Calculated properties

Crystal, Symmetry, Theory, Highest F on-site moment magnitude within atom-centered spheres [Bohr magnetons]
Rb₆ThF₁₂, "R3̄, #148", hybrid DFT (HSE06), 0.34